Simulation summary

- Ti4CuAlC2 [No. 187]: r²SCAN spontaneous magnetization 0.068 T, spin polarization ratio at the Fermi level -11 %